DFT results

Within transition-state theory on ωB97M-V//r2SCAN+rVV10, the reaction O-[C3H9Si]* + Hf(NMe2)4 → O-Hf(NMe2)3* + [C3H9Si]NMe2 (Hf(NMe2)4 = tetrakis(dimethylamido)hafnium) at a full inhibitor layer of chlorotrimethylsilane (bound by SiMe3Cl + H* → SiC3H9* + HCl; 2.5 per nm²), less one molecule per cell, on amorphous HfO₂ with 6.7 OH/nm² (1.19 nm² cell, gas at 10 Pa) (remark: not checked against measurements; from a constrained structure, not a true saddle; one patch of a glass that a learned potential made; other bonds change too; with estimated vibrations) is found to have a log10 of the rate constant of the reaction from the adsorbed state in s⁻¹ (250 °C) of -1.3. An O atom (bonded to 2 Ga and 2 Zn; to 2 Ga and 1 Zn without the defect; 2.93 Å from the defect) at an O vacancy (charge 0; the missing O was bonded to 1 In, 1 Ga and 1 Zn; nearest metals Ga at 1.4 Å, Zn at 1.5 Å, In at 2.8 Å, Ga at 3.3 Å and Zn at 3.5 Å) in amorphous In-Ga-Zn oxide (In:Ga:Zn = 1:1:4) was studied in LAK on r2SCAN geometries (remark: such values missed their lab check; a learned potential made the glass), where its quadrupole coupling C_Q of ¹⁷O equals 3.07 MHz. the gas-phase reaction NbCl4I → NbCl4 + I was studied in PBE0-D3(BJ) (remark: not checked against measurements), where its bond dissociation enthalpy at 298 K equals 143.5 kJ/mol and its reaction entropy at 298 K and 1 bar equals 138 J/(mol K). Within r2SCAN with semicore states, an O atom (bonded to 2 In and 2 Zn at 2.00 to 2.24 Å) in low-density a-InGaZnO₄ model with ρ = 4.75 g·cm⁻³ (defect-free, quenched sample 2) (remark: such values missed their lab check; a learned potential made the glass; the sign means little, as η is near 1) is found to have a quadrupole coupling C_Q of ¹⁷O of 3.43 MHz. Within PBE0-D3(BJ)//ωB97X-D3(BJ), the reactant adduct of the vapor-phase abstraction step Al(C₂H₅)₃ + CH₃ → Al(C₂H₄)(C₂H₅)₂ + CH₄ (doublet) (remark: not checked against measurements) is found to have an enthalpy at 298 K relative to the separated reactants of -68.4 kJ/mol. (Li, B)-codoped w-ZnO with Li on 16.7% and B on 16.7% of cation sites (stress-free, one quasi-random Zn32Li8B8O48 cell, single domain) was studied in DFT-r2SCAN (remark: not checked against measurements), where its elastic constant C11 equals 160 GPa, its elastic constant C12 equals 80 GPa, its elastic constant C13 equals 73 GPa, its elastic constant C33 equals 150 GPa and its elastic constant C44 equals 38 GPa. Within optB88-vdW//rev-vdW-DF2, AlO* dissociation to Al* and O* on the Mo(110) surface (remark: the same calculation in rev-vdW-DF2 missed its lab check; the saddle has no imaginary mode on a rigid slab) is found to have an activation barrier from the adsorbed reactant of 0.20 eV. One Ar atom in H-containing amorphous SiOCN (11 at.% H, simulated as Si₄₀O₄₀N₁₈C₁₀H₁₄) (at one cell's bottleneck, in a ring of 9 Si, 6 N and 3 O atoms, centred 1.59 Å from the nearest atom of the undisturbed glass, closest contact Ar to H 2.31 Å) was studied in rev-vdW-DF2 on r2SCAN+rVV10 geometries (remark: not checked against measurements; the glass is a bond-switching model), where its barrier to permeation (highest point of the easiest path through the glass, relative to the free gas) equals 1.18 eV and its barrier to diffusion (highest point of the easiest path through the glass, relative to the lowest site) equals 1.45 eV.